Ba2FeF6 (I4/mmm), spins ferromagnetic / DFT-PBEsol / density of states within about 0.4 eV of the Fermi level 0.369 states/eV per atom / spin polarisation near the Fermi level -100 % / largest spin moment on one atom 3.527 μB; vs experimental value: Ba2FeF6 (I4/mmm): ordered moment = 3.46 μB (for Fe, 4.2 K)
Al2Ir2FeMnTa2 (P-4m2, no. 115) / DFT (LDA) / bulk modulus 262 GPa
InMnZr2 (P4/mmm, no. 123) / DFT-r2SCAN / calculated band gap 0.0 eV
Sn2TaZr3 (P-3m1, no. 164) / DFT-PBEsol / volume 21 Å³ per atom